[AM05+SOC] MnPtAl [P63/mmc]: magnetic moment per atom = 1.2 μ_B/atom